Calculations on the (10-10) surface plane of KRhTe2 (space group P-3m1) (7.1 Å film) with r2SCAN+D3(BJ) yield a workfunction of 4.23 eV. Calculations on the (010) surface plane of HgZnS2 (space group Pmc21) (6.9 Å film) with DFT (PBEsol) yield an ionisation energy of 5.69 eV. With WC, we obtain for the (11-20) surface plane of α-Zr2N2S (5.4 Å film) (remark: doubtful: it includes the strain energy of another functional's geometry) a surface energy σ of 1.83 J/m2. With DFT-LDA, we obtain for Sc2BiSbO8 (space group Immm) a computed band-gap energy of 0.56 eV. Calculations on a neutral carbon-site vacancy in Zr4CO (space group Pnc2) (24-atom cell, from the pure elements) with r2SCAN+D3(BJ) yield a ΔE_f of 1.96 eV. With DFT (PBEsol), we obtain for Zr2TiCo6P6 (space group Fmmm) (remark: doubtful: it relaxed to a cell whose proportions differ from the given one's by over 8%) a magnetic moment of 0.19 Bohr magnetons per atom. With r2SCAN meta-GGA, we obtain for InAl3P2Sb2 (space group P3m1) a conduction-band effective mass of 0.23 m_e. With DFT-LDA, we obtain for the (101) surface of RbSrCl2Br (space group P4/mbm) (4.7 Å film) (remark: doubtful: it includes the strain energy of another functional's geometry) a surface energy σ of 0.36 J/m2. Calculations on W substituting for Ti in Ti2FeCoSb2 (space group P-4m2) (1 in 8) with DFT (PBEsol) yield a substitution energy of 0.69 eV. With HLE17, we obtain for the (110) surface plane of ZrTaIr2 (space group P4/mmm) (8.4 Å film) a workfunction of 4.48 eV. Calculations on ScCo2Al (space group Pm-3m) with HSE12s yield a computed band-gap energy of 0.00 eV. With PBEsol+SOC, we obtain for diiron silicide (space group P-3m1) a magnetic moment of 0.67 Bohr magnetons per atom.